First-principles data

TaTe4 (No. 124), r2SCAN-relaxed structure by HSE06 + Boltzmann transport with a constant mean free path (remark: not checked against measurements; without dispersion, so weakly bound layers or chains may lie too far apart) => Δρ_⊥/ρ_0 (orbital, averaged over three axes, Bλ = 100 T·nm) 1.4 %, Δρ_⊥/ρ_0 (orbital, averaged over three axes, Bλ = 1000 T·nm) 32 %, longitudinal orbital magnetoresistance Δρ/ρ at Bℓ = 100 T nm, averaged over three axes 0.71 %, longitudinal orbital magnetoresistance Δρ/ρ at Bℓ = 1000 T nm, averaged over three axes 18 %
2H-WSe2, O–P complex (O_Se–P_Se), 2H structure, lattice parameters fixed at measured values, net charge -1 by DFT (r2SCAN) => mean Bader charge on 3 W atoms at 1.8 Å from the defect centre 1.24 e, mean Bader charge on 6 Se atoms at 3.5 Å from the defect centre -0.56 e, mean Bader charge on 6 Se atoms at 3.8 Å from the defect centre -0.57 e
TiCpNCl2 adsorbed on N/Ti-terminated TiN(100) by r2SCAN+rVV10//rev-vdW-DF2 (remark: the same calculation in rev-vdW-DF2 missed its lab check) => ΔE_form, energy zero set by solid Ti and CH4, HCl, NH3 and H2 gases 0.42 eV
H2O on dehydrated amorphous SiO2 with strained, exposed Si and 1.4 free OH/nm², not dissociated, surface concentration 0.69E14 cm-2 by r2SCAN+rVV10 (remark: this method missed its lab check; one small patch, and a learned potential made the glass; the surface is metastable, as it has a lower form; at best metastable, as a reacted form is lower in r2SCAN+rVV10) => E_ad (negative values indicate attraction to the surface) -1.13 eV